Computed values

Calculations on CsKPb2F6 (Fm-3m) with DFT (r2SCAN) yield a magnetization M of 0.0 μB per atom.

With r2SCAN+U, we obtain for WMo2O6 (P42nm) a magnetization M of 0.7 μB per atom.

Calculations on MgSeO3 (Pnma) with hybrid DFT (HSE06) yield a computed smallest direct band-gap energy Eg,dir of 5.92 eV.

Calculations on potassium metatitanate (Cmcm) with DFT (r2SCAN) yield a reaction energy for loss of solid K2O of 2.14 eV per formula unit.

Calculations on lutetium oxide hydroxide (Pnma) with DFT-PBEsol yield a ρ_calc of 8.49 g/cm³.

With DFT (r2SCAN), we obtain for PtAu7In2 (Pm) a magnetization M of 0.0 μB per atom.

Calculations on Ba2YGaPo5 (Cmc21) with hybrid DFT (HSE06) yield a computed bandgap energy of 0.6 eV.

With r2SCAN+D4, we obtain for WAsOF7 (P21/m) an atomic volume of 15 Å³ per atom.